Relaxed structures from a DFT study of interstitial O near the interface of amorphous HfO2 on amorphous SiO2

They can include metastable forms and reference structures, such as a clean host or a free molecule. Learned potentials proposed many of the starting structures, and made any amorphous part.

A periodic cell (Hf40O151Si35, charge -1, net moment 1 μB), relaxed in r2SCAN:
226
Lattice="11 0 0 0 11 0 0 0 24.3671" pbc="T T T"
O 7.095 3.746 0.105
Si 8.005 2.386 0.212
Hf 8.095 7.372 0.157
O 0.658 8.748 0.288
Hf 3.213 10.765 0.309
O 1.218 3.287 0.545
O 6.933 1.289 0.86
Hf 4.35 7.638 0.911
O 9.35 2.813 1.073
Hf 10.624 4.645 1.109
O 6.275 8.021 1.277
Hf 10.762 10.263 1.274
O 1.526 0.292 1.371
O 8.77 5.774 1.353
O 9.032 8.756 1.429
Hf 7.206 10.044 1.496
O 8.906 0.316 1.737
O 3.949 0.876 1.893
O 3.367 9.244 1.912
Hf 2.313 2.249 2.113
O 0.652 5.89 2.272
O 4.404 3.322 2.416
O 3.532 6.687 2.486
Hf 5.762 1.898 2.668
O 0.397 8.826 2.731
O 7.491 2.945 2.937
O 5.766 10.728 2.88
Hf 9.366 1.84 3.122
O 0.436 2.08 3.105
Hf 7.938 4.945 3.086
O 2.131 3.976 3.171
O 9.859 4.163 3.23
Hf 1.781 7.555 3.272
O 10.141 10.725 3.297
O 7.652 9.3 3.364
O 6.017 5.47 3.489
Hf 9.505 8.477 3.516
Hf 3.666 10.476 3.529
Hf 3.954 4.953 3.601
O 2.603 1.113 3.977
O 8.352 6.729 4.14
Hf 0.466 4.979 4.258
O 8.073 0.719 4.416
O 10.956 7.082 4.479
O 2.76 8.792 4.521
O 5.451 1.615 4.637
O 2.244 6.022 4.697
Hf 6.619 10.254 4.829
Hf 1.12 1.866 5.12
O 10.01 2.213 5.209
O 4.626 10.24 5.244
O 7.657 4.432 5.317
O 4.019 3.897 5.352
Hf 6.618 6.34 5.382
O 6.151 8.284 5.358
O 9.409 9.036 5.478
O 4.581 6.323 5.574
O 1.367 3.8 5.668
O 0.376 0.09 5.821
Hf 9.25 0.264 6.043
O 10.229 5.191 6.003
Hf 4.164 8.383 6.138
Hf 4.52 2.168 6.316
Hf 9.911 7.189 6.288
Hf 9.015 3.579 6.477
Hf 2.842 5.162 6.573
O 2.529 1.633 6.672
O 7.343 10.59 6.698
O 7.994 6.685 6.964
O 8.436 1.766 7.158
O 0.531 7.928 7.211
O 2.826 9.75 7.332
Hf 0.851 9.953 7.375
O 4.967 0.552 7.534
O 3.205 7.009 7.469
O 6.009 2.847 7.587
O 9.824 10.35 7.833
O 5.125 8.724 7.91
O 0.081 2.972 7.973
O 3.481 3.689 7.959
O 1.309 5.433 8.003
Hf 6.859 0.91 8.213
O 5.705 5.718 8.302
O 8.821 4.221 8.389
Hf 1.88 2.212 8.526
O 0.986 0.398 8.803
Hf 7.749 5.982 8.883
Hf 1.781 7.286 8.914
Hf 4.062 10.358 8.935
O 9.749 6.48 9.146
Hf 5.182 3.898 9.19
Hf 10.82 4.584 9.152
Hf 4.895 7.375 9.357
O 3.429 1.305 9.515
O 0.457 8.856 9.592
O 6.148 10.408 9.583
O 8.477 1.077 9.677
O 3.202 8.587 9.656
O 6.957 7.563 9.81
Hf 10.13 10.786 9.785
O 3.456 6.038 9.974
O 6.013 2.148 10.084
O 6.956 4.549 10.182
O 1.403 3.496 10.275
O 0.912 6.139 10.498
Hf 8.008 2.853 10.607
O 9.079 9.249 10.669
O 9.854 3.688 10.848
Hf 10.363 7.597 10.842
O 4.037 3.714 10.959
Hf 7.074 9.325 10.983
O 10.823 0.893 11.224
O 5.137 8.334 11.311
O 3.955 10.629 11.289
Hf 4.229 1.71 11.398
Hf 2.548 5.049 11.453
Hf 0.276 2.634 11.885
O 8.929 6.601 11.89
Si 4.198 9.327 12.206
O 7.311 10.858 12.186
O 2.398 1.944 12.342
O 7.893 2.397 12.48
O 0.348 7.829 12.522
O 5.444 1.594 12.934
O 1.005 4.367 12.982
O 3.463 5.893 13.012
O 7.243 8.194 13
O 2.914 8.718 12.978
Si 6.997 1.166 13.067
Si 8.376 7.036 13.317
O 5.196 9.733 13.457
Si 1.869 1.471 13.836
O 0.343 1.946 13.789
O 2.014 10.898 13.992
Si 0.054 7.606 14.079
O 7.691 5.852 14.175
Si 6.152 8.655 14.171
O 9.639 4.161 14.27
O 9.45 7.79 14.276
Si 2.297 9.373 14.339
Si 0.233 4.58 14.434
Si 4.3 6.03 14.373
O 5.343 7.294 14.44
O 7.41 0.894 14.607
O 5.051 4.601 14.611
O 0.423 6.162 14.675
O 2.81 2.212 14.902
O 0.943 8.69 14.873
Si 8.393 4.752 15.144
O 7.037 9.361 15.336
O 3.369 9.294 15.547
O 3.436 6.273 15.745
O 7.212 3.801 15.757
O 0.698 3.905 15.829
Si 7.661 10.832 15.77
Si 5.594 3.909 15.977
O 9.22 10.906 16.241
O 4.943 2.454 16.31
Si 3.386 2.015 16.394
O 9.127 5.441 16.406
O 3.066 0.521 16.888
O 0.297 1.453 16.863
Si 3.354 9.95 17.02
O 6.876 0.276 17.105
Si 0.883 2.968 17.126
O 5.06 4.836 17.219
Si 4.165 6.203 17.197
O 2.486 2.935 17.386
Si 9.991 0.675 17.452
O 5.248 7.378 17.458
O 4.775 9.874 17.697
Si 8.896 5.734 17.967
O 2.368 9.092 17.963
O 7.549 6.538 18.149
O 9.13 1.837 18.223
Si 6.167 10.383 18.226
O 3.047 6.47 18.34
O 0.143 3.494 18.477
O 10.129 6.612 18.498
Si 6.399 7.523 18.588
O 6.991 9.032 18.58
O 10.333 10.593 18.609
O 8.696 4.365 18.789
Si 2.571 7.88 19.03
Si 9.669 3.121 19.07
O 5.945 0.267 19.538
O 1.166 7.633 19.709
Si 10.629 7.26 19.881
O 5.881 7.101 20.064
Si 9.861 10.233 20.123
O 3.62 8.361 20.183
O 9.836 8.625 20.258
O 8.385 10.792 20.462
Si 6.978 0.532 20.736
O 9.648 2.864 20.68
O 7.169 2.121 20.831
O 10.439 6.172 21.069
Si 4.703 7.549 21.086
O 10.901 10.937 21.143
Si 8.341 2.873 21.653
O 3.933 6.268 21.695
O 7.827 4.357 22.018
O 6.285 10.992 22.08
O 5.377 8.508 22.221
O 1.02 1.913 22.542
O 1.081 7.507 22.468
Si 0.443 0.381 22.598
Si 10.704 6.59 22.623
O 5.238 4.25 22.699
O 2.637 4.111 22.783
Si 3.901 5.153 22.889
O 1.759 10.333 22.873
Si 6.083 9.726 23.036
O 8.528 2.065 23.056
O 9.466 7.452 23.149
Si 6.723 4.673 23.179
Si 1.6 8.705 23.397
Si 1.982 2.811 23.51
O 10.867 5.347 23.648
O 6.789 6.217 23.56
O 10.453 0.111 23.805
O 7.47 9.331 23.78
O 3.151 8.622 23.854
O 3.08 1.782 24.122
O 3.95 5.959 24.28
O 5.193 10.188 24.329

A periodic cell (Hf40O151Si35), relaxed in r2SCAN:
226
Lattice="11 0 0 0 11 0 0 0 24.3671" pbc="T T T"
O 7.024 3.689 0.071
Hf 8.033 7.357 0.144
Si 7.982 2.368 0.18
Hf 3.326 10.764 0.202
O 1.208 3.267 0.563
O 0.817 8.726 0.616
O 7.005 1.253 0.908
Hf 4.33 7.601 0.892
O 9.3 2.794 1.069
Hf 10.586 4.606 1.135
O 6.245 8.015 1.225
O 1.657 0.25 1.263
O 8.708 5.803 1.438
O 9.02 8.693 1.424
Hf 10.819 10.422 1.422
Hf 7.25 10.081 1.48
O 3.473 9.29 1.849
O 3.977 0.9 1.857
O 8.982 0.132 1.997
Hf 2.212 2.087 2.062
O 0.64 5.859 2.284
O 4.139 3.378 2.512
O 3.423 6.709 2.454
Hf 5.638 1.956 2.675
O 0.148 1.343 2.849
O 5.82 10.803 2.917
O 7.371 2.993 2.955
O 0.175 9.136 3.04
Hf 9.237 1.873 3.122
Hf 7.889 4.953 3.147
O 9.803 4.141 3.188
Hf 1.601 7.614 3.208
O 7.524 9.157 3.322
O 1.486 3.43 3.422
Hf 9.304 8.279 3.435
Hf 3.703 10.452 3.485
Hf 3.999 5.094 3.648
O 5.967 5.497 3.577
O 2.528 1.007 3.911
Hf 0.364 4.962 4.334
O 8.301 6.645 4.27
O 8.202 0.578 4.408
O 10.893 7.081 4.419
O 2.763 8.741 4.428
O 5.389 1.689 4.619
O 2.176 5.965 4.572
Hf 6.637 10.14 4.844
Hf 1.146 1.993 5.019
O 10.027 2.382 5.074
O 4.646 10.204 5.221
O 3.907 3.895 5.304
O 7.627 4.407 5.417
O 6.126 8.2 5.42
O 9.236 9.038 5.361
O 4.49 6.301 5.536
O 0.311 10.821 5.536
Hf 6.561 6.243 5.619
O 1.299 3.872 5.83
O 10.174 5.267 6.038
Hf 9.175 0.197 6.144
Hf 4.113 8.378 6.107
Hf 4.504 2.226 6.33
Hf 9.873 7.277 6.261
Hf 9.057 3.578 6.541
O 0.196 0.846 6.63
O 2.527 1.678 6.599
Hf 2.779 5.15 6.569
O 7.272 10.621 6.717
O 8.038 6.778 7.022
O 8.392 1.787 7.131
O 0.508 7.979 7.159
O 3.166 7.024 7.42
O 2.742 9.775 7.381
O 4.918 0.581 7.531
O 5.963 2.913 7.604
Hf 0.78 10.005 7.566
O 3.452 3.706 7.938
O 5.077 8.754 7.876
O 9.72 10.215 7.9
O 0.007 3.023 8.017
O 1.289 5.458 8.032
O 5.812 5.776 8.092
Hf 6.779 1.005 8.239
Hf 1.834 2.222 8.483
O 8.788 4.235 8.466
Hf 1.744 7.324 8.831
Hf 7.794 6.037 8.912
Hf 4.053 10.346 8.936
O 0.868 0.473 9.012
Hf 5.109 4.025 9.228
Hf 10.821 4.609 9.217
O 9.799 6.501 9.2
Hf 4.927 7.375 9.321
O 3.363 1.29 9.479
O 0.497 8.899 9.527
O 6.132 10.453 9.586
O 8.426 1.209 9.66
O 3.218 8.493 9.659
O 6.964 7.617 9.782
O 3.733 5.832 9.904
Hf 9.994 10.918 9.859
O 5.969 2.227 10.057
O 6.867 4.673 10.205
O 1.393 3.5 10.261
O 1.047 6.226 10.507
Hf 7.961 2.982 10.616
O 9.082 9.274 10.675
O 9.848 3.729 10.9
Hf 10.417 7.673 10.854
O 4.002 3.663 11.012
Hf 7.061 9.348 10.998
O 3.923 10.587 11.24
O 5.145 8.322 11.286
O 10.613 0.9 11.401
Hf 4.202 1.677 11.37
Hf 2.591 5.062 11.458
Hf 0.282 2.631 11.905
O 8.988 6.64 11.869
O 7.362 10.913 12.14
Si 4.199 9.308 12.187
O 2.363 1.872 12.315
O 7.805 2.483 12.469
O 0.366 7.908 12.538
O 5.414 1.54 12.902
Si 6.988 1.194 13.045
O 1.054 4.37 12.96
O 3.497 5.919 12.997
O 7.278 8.209 12.974
O 2.932 8.72 12.994
Si 8.414 7.051 13.3
O 5.237 9.738 13.395
Si 1.874 1.458 13.844
O 0.37 2.005 13.825
O 1.963 10.884 14.01
O 7.727 5.854 14.136
Si 0.077 7.62 14.092
Si 6.183 8.67 14.147
O 9.674 4.169 14.259
O 9.473 7.797 14.28
Si 0.271 4.574 14.421
Si 4.334 6.046 14.367
O 5.377 7.311 14.414
Si 2.31 9.372 14.358
O 7.432 0.91 14.575
O 5.08 4.616 14.597
O 0.455 6.16 14.631
O 2.859 2.187 14.874
O 0.978 8.666 14.916
Si 8.425 4.77 15.129
O 7.065 9.382 15.303
O 3.405 9.318 15.544
O 7.244 3.821 15.741
O 3.48 6.298 15.741
O 0.734 3.925 15.827
Si 7.68 10.855 15.75
Si 5.627 3.92 15.963
O 9.231 10.92 16.248
O 4.981 2.461 16.283
Si 3.427 2.018 16.377
O 9.148 5.479 16.388
O 0.325 1.462 16.846
O 3.108 0.531 16.895
Si 3.372 9.957 17.026
O 6.864 0.283 17.07
Si 0.919 2.974 17.116
O 5.087 4.836 17.209
Si 4.212 6.216 17.194
O 2.525 2.943 17.359
O 5.327 7.363 17.446
Si 10.027 0.68 17.451
O 4.787 9.846 17.709
Si 8.959 5.746 17.962
O 2.375 9.101 17.965
O 9.164 1.835 18.228
O 7.643 6.582 18.203
Si 6.18 10.387 18.205
O 3.098 6.5 18.337
O 0.185 3.489 18.475
O 10.227 6.573 18.502
Si 6.452 7.534 18.598
O 7.019 9.052 18.579
O 10.401 10.61 18.616
O 8.737 4.365 18.76
Si 2.609 7.9 19.038
Si 9.707 3.125 19.061
O 5.961 0.291 19.504
O 1.23 7.632 19.77
Si 10.687 7.248 19.888
O 5.912 7.106 20.067
Si 9.892 10.22 20.111
O 3.669 8.392 20.177
O 9.868 8.61 20.225
O 8.413 10.789 20.409
Si 7.014 0.536 20.686
O 9.678 2.886 20.677
O 7.202 2.123 20.799
O 10.486 6.177 21.093
Si 4.729 7.558 21.082
O 10.882 10.893 21.206
Si 8.361 2.875 21.633
O 3.929 6.288 21.69
O 7.816 4.345 22.014
O 6.344 10.983 22.036
O 5.416 8.502 22.231
O 0.967 1.871 22.607
Si 0.405 0.332 22.663
O 5.196 4.229 22.651
Si 10.655 6.576 22.659
O 1.013 7.518 22.65
O 2.585 4.115 22.76
Si 3.869 5.146 22.858
O 8.542 2.055 23.038
Si 6.147 9.73 23.003
O 1.71 10.284 22.975
Si 6.679 4.636 23.147
O 9.405 7.44 23.138
Si 1.967 2.804 23.501
O 6.747 6.169 23.567
Si 1.579 8.683 23.581
O 10.772 5.322 23.684
O 3.185 8.617 23.837
O 7.515 9.339 23.78
O 10.434 0.033 23.891
O 3.102 1.793 24.071
O 3.916 5.919 24.268
O 5.278 10.256 24.285

A periodic cell (Hf40O151Si35, charge +1, net moment 1 μB), relaxed in r2SCAN:
226
Lattice="11 0 0 0 11 0 0 0 24.3671" pbc="T T T"
O 7.047 3.679 0.104
Hf 8.065 7.363 0.11
Si 8.024 2.371 0.198
O 0.75 8.649 0.341
Hf 3.23 10.759 0.285
O 1.214 3.304 0.601
O 7.076 1.208 0.907
Hf 4.306 7.594 0.905
O 9.337 2.807 1.106
Hf 10.573 4.649 1.106
Hf 10.797 10.174 1.17
O 1.501 0.278 1.325
O 6.22 8.024 1.27
O 8.734 5.819 1.42
O 9.001 8.78 1.382
Hf 7.106 9.998 1.472
O 3.925 0.876 1.902
O 3.362 9.246 1.908
O 8.92 0.262 1.989
Hf 2.243 2.172 2.117
O 0.638 5.85 2.296
O 4.257 3.347 2.454
O 3.463 6.667 2.49
Hf 5.695 1.94 2.699
O 0.356 8.907 2.8
O 5.765 10.774 2.915
O 7.412 3.02 2.96
O 9.854 10.698 2.988
O 0.335 1.955 3.077
Hf 9.285 1.998 3.206
Hf 7.871 5.024 3.166
O 9.796 4.168 3.268
Hf 1.752 7.603 3.294
O 7.567 9.23 3.317
O 1.979 3.829 3.452
Hf 9.418 8.428 3.454
Hf 3.687 10.465 3.532
O 5.953 5.476 3.608
Hf 3.926 4.992 3.663
O 2.52 1.025 3.952
O 8.331 6.731 4.246
Hf 0.369 5.061 4.279
O 8.068 0.732 4.429
O 10.918 7.127 4.441
O 2.769 8.804 4.531
O 5.343 1.715 4.622
O 2.192 6.041 4.713
Hf 6.647 10.187 4.853
Hf 1.079 1.835 5.085
O 9.983 2.281 5.24
O 4.662 10.25 5.254
O 3.961 3.947 5.396
O 7.661 4.461 5.399
O 6.159 8.247 5.441
O 9.318 9.11 5.375
Hf 6.558 6.283 5.603
O 4.504 6.367 5.592
O 1.31 3.831 5.687
O 0.286 0.102 5.758
O 10.225 5.271 6.022
Hf 9.166 0.334 6.114
Hf 9.862 7.289 6.248
Hf 4.161 8.431 6.175
Hf 4.48 2.218 6.369
O 2.466 1.662 6.645
Hf 9.048 3.633 6.575
Hf 2.861 5.251 6.622
O 7.279 10.668 6.719
O 8.049 6.773 7.021
O 0.493 8.021 7.149
O 8.392 1.842 7.207
O 2.759 9.744 7.412
Hf 0.793 10.051 7.38
O 3.246 7.057 7.525
O 4.899 0.593 7.573
O 5.949 2.916 7.609
O 0.088 3.137 7.846
O 9.759 10.343 7.825
O 5.11 8.799 7.93
O 3.446 3.715 7.958
O 1.305 5.532 7.977
O 5.824 5.787 8.117
Hf 6.774 1.01 8.273
Hf 1.867 2.269 8.536
O 8.828 4.272 8.475
O 0.834 0.545 8.745
Hf 1.716 7.421 8.828
Hf 7.79 6.063 8.937
Hf 4.047 10.357 8.993
Hf 10.844 4.667 9.191
O 9.815 6.534 9.186
Hf 5.125 4.04 9.258
Hf 4.919 7.386 9.348
O 3.341 1.29 9.521
O 0.455 8.972 9.547
O 6.12 10.484 9.628
O 8.441 1.178 9.692
O 3.203 8.511 9.705
O 6.966 7.637 9.795
Hf 10.049 10.876 9.794
O 3.784 5.816 9.937
O 5.977 2.239 10.069
O 1.381 3.542 10.238
O 6.896 4.668 10.207
O 1.057 6.26 10.465
Hf 7.979 2.963 10.622
O 9.076 9.295 10.673
O 9.862 3.734 10.856
Hf 10.406 7.698 10.865
O 3.995 3.662 11.022
Hf 7.064 9.372 11.027
O 10.817 0.915 11.228
O 5.145 8.34 11.295
O 3.915 10.602 11.271
Hf 4.202 1.689 11.414
Hf 2.601 5.083 11.464
Hf 0.277 2.654 11.905
O 8.97 6.656 11.851
Si 4.195 9.313 12.208
O 7.374 10.921 12.179
O 2.368 1.916 12.331
O 7.856 2.477 12.479
O 0.371 7.895 12.539
O 5.439 1.58 12.917
O 1.059 4.385 12.96
O 3.504 5.944 12.984
O 7.273 8.22 12.982
O 2.934 8.713 13.01
Si 7.006 1.211 13.07
Si 8.405 7.054 13.293
O 5.237 9.75 13.407
Si 1.858 1.464 13.845
O 0.337 1.97 13.793
O 1.989 10.892 13.99
O 7.716 5.851 14.113
Si 0.077 7.63 14.098
O 9.676 4.187 14.23
Si 6.182 8.681 14.161
O 9.469 7.794 14.27
Si 0.269 4.596 14.421
Si 4.332 6.059 14.362
O 5.379 7.319 14.424
Si 2.313 9.381 14.368
O 7.418 0.938 14.604
O 5.067 4.623 14.578
O 0.464 6.177 14.645
O 2.817 2.207 14.887
O 0.967 8.692 14.913
Si 8.414 4.763 15.105
O 7.061 9.396 15.314
O 3.407 9.328 15.554
O 7.23 3.815 15.711
O 3.458 6.303 15.721
O 0.721 3.921 15.814
Si 7.671 10.869 15.765
Si 5.613 3.926 15.946
O 9.228 10.942 16.229
O 4.96 2.472 16.274
Si 3.405 2.031 16.382
O 9.132 5.462 16.37
O 3.086 0.542 16.892
O 0.317 1.474 16.856
Si 3.365 9.972 17.036
O 6.867 0.29 17.092
Si 0.906 2.989 17.117
O 5.083 4.857 17.186
Si 4.183 6.22 17.177
Si 10.013 0.692 17.443
O 2.51 2.96 17.369
O 5.261 7.399 17.444
O 4.769 9.886 17.747
Si 8.901 5.744 17.935
O 2.363 9.101 17.956
O 7.56 6.553 18.136
O 9.157 1.841 18.239
Si 6.178 10.398 18.226
O 3.061 6.48 18.319
O 0.163 3.52 18.464
O 10.138 6.616 18.474
Si 6.412 7.539 18.574
O 7.006 9.047 18.579
O 10.349 10.588 18.584
O 8.705 4.374 18.758
Si 2.571 7.882 19.011
Si 9.691 3.144 19.055
O 5.978 0.293 19.534
O 1.176 7.616 19.708
Si 10.634 7.257 19.857
O 5.886 7.111 20.052
Si 9.88 10.231 20.094
O 3.608 8.358 20.182
O 9.852 8.625 20.253
O 8.419 10.803 20.47
Si 7.011 0.545 20.726
O 9.673 2.911 20.675
O 7.198 2.132 20.852
O 10.43 6.169 21.054
Si 4.699 7.545 21.063
O 10.936 10.935 21.113
Si 8.374 2.894 21.647
O 3.937 6.264 21.696
O 7.825 4.361 22.046
O 6.312 0 22.073
O 5.364 8.508 22.213
O 1.084 7.476 22.476
Si 0.42 0.358 22.581
O 0.973 1.897 22.616
Si 10.696 6.568 22.602
O 5.207 4.222 22.702
O 2.6 4.104 22.792
Si 3.876 5.138 22.872
O 1.736 10.309 22.906
Si 6.076 9.73 23.002
O 8.592 2.089 23.059
Si 6.691 4.631 23.183
O 9.474 7.444 23.156
Si 1.631 8.666 23.386
Si 1.957 2.815 23.539
O 6.755 6.17 23.604
O 10.826 5.332 23.654
O 10.394 0.022 23.757
O 3.186 8.623 23.833
O 7.443 9.303 23.771
O 3.056 1.786 24.154
O 3.91 5.932 24.277
O 5.212 10.234 24.318

A periodic cell (Hf40O151Si35), relaxed in r2SCAN:
226
Lattice="11 0 0 0 11 0 0 0 24.3671" pbc="T T T"
O 7.07 3.655 0.087
Hf 7.991 7.366 0.147
Si 8.066 2.365 0.199
Hf 3.235 10.778 0.319
O 1.163 3.341 0.523
O 0.898 8.626 0.521
O 7.129 1.216 0.941
Hf 4.332 7.54 0.876
O 9.369 2.81 1.095
Hf 10.581 4.698 1.118
O 6.226 8.045 1.217
Hf 10.825 10.226 1.207
O 1.47 0.357 1.307
O 8.679 5.816 1.426
O 9.07 8.717 1.388
Hf 7.379 10.121 1.513
O 3.408 9.239 1.836
O 9.221 0.188 2.023
O 3.877 0.851 2.013
Hf 2.272 2.304 2.079
O 0.532 6.045 2.244
O 4.354 3.337 2.426
O 3.429 6.71 2.46
Hf 5.732 1.912 2.745
O 5.872 10.759 2.892
O 7.475 2.95 2.993
O 0.233 9.134 2.974
O 2.004 4.071 3.051
O 0.411 1.926 3.166
Hf 9.338 1.928 3.152
O 9.852 4.167 3.211
Hf 7.873 4.961 3.166
Hf 1.649 7.644 3.215
O 7.607 9.154 3.302
Hf 9.386 8.28 3.45
Hf 3.811 10.323 3.485
Hf 3.868 4.992 3.577
O 5.962 5.462 3.567
O 2.286 0.421 4.239
O 2.865 1.789 4.15
Hf 0.427 5.028 4.266
O 8.345 6.643 4.258
O 8.249 0.567 4.368
O 10.927 7.117 4.455
O 2.832 8.726 4.451
O 2.18 6.074 4.648
O 5.509 1.667 4.68
Hf 6.716 10.101 4.865
Hf 1.024 1.859 5.2
O 4.733 10.176 5.237
O 9.946 2.289 5.251
O 3.96 3.935 5.332
O 7.632 4.408 5.391
O 6.178 8.177 5.425
O 9.257 9.038 5.357
O 1.321 3.836 5.64
Hf 6.516 6.21 5.58
O 4.483 6.331 5.573
O 0.208 0.096 5.875
O 10.201 5.254 6.006
Hf 4.144 8.366 6.146
Hf 9.154 0.33 6.17
Hf 4.418 2.185 6.297
Hf 9.839 7.249 6.26
Hf 9.035 3.634 6.568
Hf 2.778 5.175 6.555
O 2.418 1.618 6.735
O 7.265 10.645 6.723
O 8.017 6.709 7.016
O 8.326 1.848 7.196
O 0.465 7.984 7.166
O 2.736 9.71 7.376
Hf 0.763 10.01 7.442
O 4.861 0.565 7.534
O 3.187 7.007 7.476
O 5.868 2.895 7.577
O 3.393 3.707 7.943
O 5.086 8.753 7.909
O 9.713 10.294 7.874
O 0.027 3.052 7.958
O 1.261 5.48 7.997
O 5.786 5.763 8.122
Hf 6.715 1.014 8.251
O 8.785 4.235 8.498
Hf 1.827 2.243 8.575
O 0.821 0.49 8.825
Hf 1.705 7.356 8.818
Hf 7.763 6.035 8.93
Hf 4.013 10.331 8.95
Hf 5.079 4.017 9.217
Hf 10.815 4.627 9.208
O 9.782 6.507 9.193
Hf 4.896 7.362 9.341
O 3.337 1.262 9.524
O 0.449 8.923 9.55
O 6.082 10.463 9.604
O 8.408 1.169 9.679
O 3.187 8.488 9.681
O 6.941 7.616 9.792
Hf 10.004 10.877 9.819
O 3.729 5.813 9.93
O 5.954 2.221 10.041
O 6.848 4.653 10.203
O 1.362 3.531 10.291
O 1.033 6.236 10.49
Hf 7.959 2.966 10.59
O 9.054 9.271 10.675
O 9.833 3.731 10.895
Hf 10.4 7.677 10.855
O 3.976 3.645 11.009
Hf 7.036 9.355 10.995
O 10.751 0.911 11.28
O 5.124 8.32 11.301
O 3.891 10.581 11.279
Hf 4.188 1.669 11.397
Hf 2.583 5.063 11.465
Hf 0.248 2.647 11.93
O 8.973 6.629 11.863
Si 4.18 9.299 12.213
O 7.347 10.901 12.156
O 2.358 1.897 12.337
O 7.835 2.466 12.45
O 0.352 7.915 12.541
O 5.426 1.563 12.909
Si 6.995 1.198 13.041
O 1.054 4.375 12.98
O 3.495 5.915 13.006
O 7.264 8.203 12.967
O 2.928 8.695 13.033
Si 8.399 7.045 13.291
O 5.223 9.736 13.416
O 0.344 1.965 13.825
Si 1.862 1.454 13.851
O 1.996 10.882 14.015
O 7.716 5.842 14.122
Si 0.06 7.638 14.095
Si 6.182 8.668 14.149
O 9.682 4.175 14.257
O 9.453 7.794 14.276
Si 0.273 4.602 14.431
Si 4.336 6.044 14.371
O 5.38 7.307 14.424
Si 2.307 9.368 14.386
O 7.435 0.925 14.572
O 5.079 4.611 14.595
O 0.452 6.185 14.643
O 2.834 2.188 14.893
O 0.951 8.691 14.924
Si 8.418 4.762 15.115
O 7.075 9.384 15.294
O 3.39 9.305 15.585
O 7.247 3.799 15.721
Si 7.683 10.86 15.735
O 0.744 3.946 15.829
O 3.492 6.293 15.754
Si 5.632 3.91 15.956
O 9.237 10.94 16.22
O 4.98 2.456 16.279
Si 3.426 2.014 16.384
O 9.121 5.48 16.378
O 0.336 1.483 16.82
O 3.115 0.53 16.915
O 6.863 0.282 17.052
Si 0.934 2.988 17.11
Si 3.377 9.956 17.062
O 5.117 4.835 17.207
Si 4.245 6.217 17.196
Si 10.044 0.69 17.418
O 2.536 2.95 17.366
O 5.361 7.368 17.435
O 4.791 9.853 17.757
Si 8.96 5.734 17.955
O 2.387 9.101 18.01
O 9.193 1.826 18.236
O 7.66 6.578 18.245
Si 6.203 10.394 18.205
O 3.15 6.5 18.356
O 0.203 3.496 18.472
O 10.243 6.557 18.464
O 10.432 10.592 18.546
Si 6.471 7.545 18.602
O 7.047 9.06 18.571
O 8.749 4.351 18.753
Si 9.731 3.123 19.061
Si 2.627 7.883 19.064
O 6.034 0.311 19.501
O 1.241 7.564 19.759
Si 10.687 7.235 19.852
O 5.914 7.133 20.069
Si 9.958 10.222 20.053
O 3.652 8.378 20.235
O 9.9 8.616 20.175
O 8.503 10.821 20.409
Si 7.089 0.545 20.681
O 9.73 2.901 20.682
O 7.266 2.133 20.816
O 10.411 6.189 21.067
Si 4.752 7.564 21.112
O 0.026 10.882 21.088
Si 8.423 2.883 21.649
O 3.988 6.272 21.727
O 7.864 4.345 22.043
O 6.416 10.99 22.022
O 5.455 8.515 22.244
O 0.983 7.542 22.537
Si 0.469 0.288 22.579
O 1.031 1.825 22.614
Si 10.602 6.625 22.619
O 2.622 4.075 22.737
O 5.237 4.18 22.657
Si 3.909 5.098 22.862
Si 6.105 9.791 23.02
O 1.779 10.266 22.967
O 8.626 2.066 23.055
O 9.363 7.495 23.126
Si 6.711 4.603 23.167
Si 1.963 2.812 23.524
Si 1.659 8.628 23.482
O 6.743 6.139 23.588
O 10.744 5.386 23.658
O 10.415 10.899 23.711
O 3.235 8.527 23.796
O 7.455 9.402 23.851
O 3.076 1.856 24.24
O 5.14 10.381 24.187
O 3.94 5.833 24.295
